Computed values

| Compound | Symmetry | System | Theory | Remark | Result |
|---|---|---|---|---|---|
| a-InGaZnO4 (cooling rate 3 K/ps) | - | Ga atom (bonded to 4 O; 3.47 Å from the defect) at interstitial H (charge +1; as a hydroxyl; nearest metals Zn at 2.5 Å, Zn at 2.6 Å, In at 2.7 Å, Zn at 2.9 Å and Zn at 3.0 Å) | r2SCAN meta-GGA | such values missed their lab check; a learned potential made the glass; the sign means little, as η is near 1 | gallium-71 quadrupolar coupling C_Q 16.3 MHz; EFG tensor asymmetry 0.98 |
| in-layer Cr interstitial defect in free-standing ML 2H-MoTe2 | - | - | HSE06 hybrid DFT | such sites, shapes and spins missed their lab check | net spin magnetic moment (q = +2) 0.0 μ_B; shortest Cr–Mo bond length, charge state +2 2.39 Å; q_Bader(Cr), charge state +2 0.58 e; shortest Cr–Mo bond length, charge state +1 2.41 Å; q_Bader(Cr), charge state +1 0.63 e; net spin magnetic moment (q = 0) 2 μ_B |
| InSb | F-43m, cubic | 1/2[1-10](111) slip, in the shuffle set, under 3% tensile strain along the plane's normal, counting the work against that constant stress | PBEsol on r²SCAN geometries | not checked against measurements | unstable SFE with out-of-plane relaxation only 632 mJ/m² |
| regular In-O bond near the a-Al2O3/a-In3GaZn2O8 interface | - | 3.3 Å into the amorphous In3GaZn2O8 from interface 2, total charge 0, reaction: among the atoms of In-O + HF, a step that breaks Zn-O and O-H and forms Zn-O, Zn-O and O-H | r²SCAN + harmonic transition-state theory | one path at one site in one model; a more direct path may be much lower; only H's modes are counted; no tunnelling; not checked against measurements | H/D KIE for the forward step at 125 °C 2.0; H/D KIE for the forward step at 400 °C 1.7; ratio of reverse rate constants for H and D, kr(H)/kr(D), at 125 °C 2.0; ratio of reverse rate constants for H and D, kr(H)/kr(D), at 400 °C 1.6 |
| hydroxylated monoclinic ZrO2(-111), with 4.5 bridging OH per nm² | - | reaction OH* + Hacac → acac* + H2O (Hacac = acetylacetone (enol)), 1.33 nm² cell, gas at 10 Pa | transition-state theory on rev-vdW-DF2//r²SCAN+rVV10 | this method missed its lab check on sticking probabilities; an upper limit; no saddle was found; with estimated vibrations | log₁₀ of the net reaction rate per surface site (s⁻¹) at 150 °C, side reactions ignored 4.3; log₁₀ of the net reaction rate per surface site (s⁻¹) at 250 °C, side reactions ignored 4.1; log₁₀ of the net reaction rate per surface site (s⁻¹) at 350 °C, side reactions ignored 3.9; log₁₀ of the net reaction rate per surface site (s⁻¹) at 450 °C, side reactions ignored 3.6 |
| gaseous InH2(NiPr2) | - | - | PBE0-D3(BJ) | - | In-H bond length (central atom to ligand) 1.713 Å; In-N bond length (central atom to ligand) 2.024 Å; q_IAO of the central In 0.63 e; QTAIM charge on the central In 1.22 e |
| wurtzite AlN doped with 4.17% B on the cation sites | - | (0001) film at +1% biaxial strain, one quasi-random Al46B2N48 cell, uniform polarization reversal through the layered hexagonal structure | r2SCAN meta-GGA | - | spontaneous polarization Ps (half the switched charge along c) 132.2 μC cm⁻² |
| alpha-quartz SiO2 | P3221 | As on Si's site, net spin 0 μB at charge +1 and 1 μB at charge 0 | HSE06 hybrid DFT | one charge is never the lowest (negative U); such energies were too low in their lab check | Eem for electron capture at q = +1 (vertical, if radiative) 0.97 eV; vertical electron photoionization energy of the defect in charge state 0 6.21 eV; vertical emission energy for radiative capture of a hole by the defect in charge state 0 1.62 eV; Franck-Condon photoionization energy for hole release from charge +1 6.85 eV |
| W2C | P-31m | Ru on W's site | r2SCAN meta-GGA | not checked against measurements | dissolution energy of Ru with elemental bulk Ru and W as reference states 0.56 eV |
| H3PO4-induced Ge–O bond rupture in the germanium model cluster Ge(GeH3)3–OH in aqueous media | - | 3 further explicit waters, etchant at 1 mol/L, an alternative to the lowest path found, direct path with no adduct | r²SCAN-D4/SMD//B3LYP-D4 | this method missed its lab check; rough, as a constrained structure stands in for a saddle | maximum Gibbs energy rise from the reactants or any minimum to a later transition state at 25 °C 65.7 kJ mol⁻¹ |
| Ta | Im-3m, cubic | (110) top surface, current in that plane and perpendicular to [1-11], single crystal with fully diffuse surfaces | r²SCAN + a Boltzmann size-effect model | not checked against measurements | ρ(295 K) of a square wire, w = h = 5 nm 22.1 micro-ohm cm; ρ(295 K) of a square wire, w = h = 10 nm 17.8 micro-ohm cm; ρ(295 K) of a square wire, w = h = 20 nm 15.8 micro-ohm cm |
| α-Al2O3 | - | C–C complex (C_O–C_O), charge -2, C1 symmetry, local vibrational mode: the 2nd highest of 2 found about its light atoms, shared by the defect's C and C | HSE06 at r²SCAN's lattice | its lab check passed, but had no case like this | harmonic wavenumber ν̃ 963 cm^-1 |
| PF* on Mo(110) | - | - | rev-vdW-DF2 | some starts fell apart, so it may be short-lived | adsorbate net charge from Bader charge analysis -0.72 e; adsorbate-induced work function change, one adsorbate per 1.12 nm² 0.27 eV; highest harmonic wavenumber of the adsorbate 760 cm^-1 |
| rutile GeO2 | - | vacancy–Al complex (V_O–Al_Ge), charge +1 | r2SCAN meta-GGA | such values missed their lab check | O 1s BE(defective) − BE(pristine), initial state only, 2-atom mean for the higher-valued of 2 kinds of site at 2.9 Å from the defect centre 0.63 eV; initial-state Ge 2p BE shift vs. pristine bulk (one atom, 3.0 Å from defect center) 0.67 eV; initial-state contribution to the O 1s XPS binding-energy shift from the pristine crystal, averaged over 2 atoms 3.5 Å from the defect centre 0.67 eV; initial-state Ge 2p BE shift vs. pristine bulk (one atom, 3.6 Å from defect center) 0.04 eV; initial-state O 1s BE shift vs. pristine bulk (one atom, 3.7 Å from defect center) 0.45 eV; initial-state O 1s BE shift vs. pristine bulk (one atom, 4.2 Å from defect center) 0.62 eV |
| bare (001) face of TiSi2 in the C54 structure versus a-SiO2 with an areal OH density of 4.1 nm⁻² | - | initial uptake of tricarbonyl(trimethylenemethane)ruthenium after the inhibitor acetylacetone (enol) (100 Pa; a layer with a one-molecule gap in each cell wherever it stays), precursor at 10 Pa | transition-state theory on optB88-vdW//r²SCAN+rVV10 (no better than guessing on published processes) | r2SCAN+rVV10 missed its lab check on sticking probabilities; first steps on ideal surfaces, not a film's selectivity; one patch of a glass that a learned potential made; the reference surface relaxed to a lower form; the slab has a lower form; this approach missed its lab check on selectivity; uptake on TiSi2(001) is rough | log₁₀ of the uptake-rate ratio of TiSi2(001) to SiO2 at 150 °C 4.6 |
| the gas-phase reaction Ta(NtBu)Me3 → Ta(NtBu)Me2 + Me | - | - | r²SCAN-D4//PBE0-D3(BJ) | - | bond dissociation enthalpy at 298 K 320.6 kJ mol⁻¹ |